Calculations on C10H20N6NiO8S2 [P-1] (at 0.5 GPa) with rVV10 (remark: without LO-TO splitting) yield a highest Γ-point phonon frequency of 3223 1/cm.
With SevenNet-0+D3(BJ) (machine-learned potential), we obtain for Cs3CrO8 [I-42m] (remark: without LO-TO splitting) a highest Γ-point phonon frequency of 909 1/cm.
With PET-OMat-S+D3(BJ) (machine-learned potential), we obtain for Cd5Be2S6Se [R3m] (remark: without LO-TO splitting) a highest Γ-point phonon frequency of 625 1/cm.
Calculations on CsCuGeF6 [P312] with PET-MAD-S 1.6 (machine-learned potential) (remark: without LO-TO splitting) yield a highest Γ-point phonon frequency of 585 1/cm.